First-principles data

formula & functional & remark & result \\
\hline
surface-bound PH$_3$ on aluminum-terminated θ-CuAl$_2$(001) & r2SCAN+rVV10//rev-vdW-DF2 & the same calculation in rev-vdW-DF2 missed its lab check & adsorption energy (negative if bound) -0.59 eV \\
the Σ21 (541)[-111] symmetric tilt grain boundary in bcc Nb & DFT (r2SCAN) & - & shortest Nb-Nb distance 2.55 Å \\